Simulation summary

| formula | space group | case | theory | remark | result |
|---|---|---|---|---|---|
| BaAg2SnSe3Te | P1 | - | r²SCAN | - | first-shell Te bond distance (max.) 3.147 Å |
| alpha-As2Te3 | C2/m | -1.6% biaxial strain in the (100) plane | HSE06+D3 | - | first-shell Te bond distance (max.) 3.252 Å; perpendicular strain ε⊥ along the (100) normal 1.028 % |
| AgTeS2 | Pmn21 | +1% biaxial strain in the (010) plane | r²SCAN | - | first-shell Te bond distance (max.) 2.378 Å; perpendicular strain ε⊥ along the (010) normal -0.501 % |
| Cd4MgHgBe2Te8 | Imm2 | - | HSE06 | - | first-shell Te bond distance (max.) 2.861 Å |
| Pd₃Te₈ | R-3, No. 148 | +2.4% [0001] uniaxial strain | r²SCAN | doubtful | first-shell Te bond distance (max.) 3.224 Å |
| Hf2ZrSe4Te2 | Cm | at 8 GPa | r²SCAN+D3(BJ) | - | first-shell Te bond distance (max.) 2.831 Å; change in cell volume -15.14 % |
| BTe | Fmm2, No. 42 | - | r²SCAN+rVV10 | - | first-shell Te bond distance (max.) 2.303 Å |
| Mg3YTe4 | Cmmm | +1% biaxial strain in the (001) plane | r²SCAN | - | first-shell Te bond distance (max.) 3.112 Å; perpendicular strain ε⊥ along the (001) normal -0.669 % |
| SnTe | Pnma, No. 62 | +0.5% [010] uniaxial strain | r²SCAN+rVV10 | - | first-shell Te bond distance (max.) 2.994 Å; mean transverse strain ε_trans -0.214 % |
| β-MoTe₂ | - | under 2 GPa | r²SCAN+D3(BJ) | - | first-shell Te bond distance (max.) 2.804 Å; change in cell volume -5.084 % |
| Rb2Cu2STe | Amm2 | +3% uniaxial strain along [010] | HSE06 | - | first-shell Te bond distance (max.) 2.454 Å |
| TeSeO₄ | Ima2, No. 46 | ε_biax = -1.5% in the (100) plane | r²SCAN | - | first-shell Te bond distance (max.) 2.225 Å; perpendicular strain ε⊥ along the (100) normal 0.143 % |
| In₅Ga₃Te₈ | Pm, No. 6 | ε_biax = +1% in the (001) plane | GGA-PBEsol | - | first-shell Te bond distance (max.) 3.475 Å; perpendicular strain ε⊥ along the (001) normal -0.277 % |
| Cu2CdGeSe2Te2 | Fmm2 | -2.4% uniaxial strain along [100] | r²SCAN | - | first-shell Te bond distance (max.) 2.805 Å; mean transverse strain ε_trans 0.781 % |
| Rb₂CuAgHfTe₄ | C222, No. 21 | under 2 GPa | HSE06 | - | first-shell Te bond distance (max.) 2.796 Å; change in cell volume -7.933 % |
| InSbTe₂ | C2/m, No. 12 | under 1 GPa | r²SCAN | - | first-shell Te bond distance (max.) 3.509 Å; change in cell volume -3.759 % |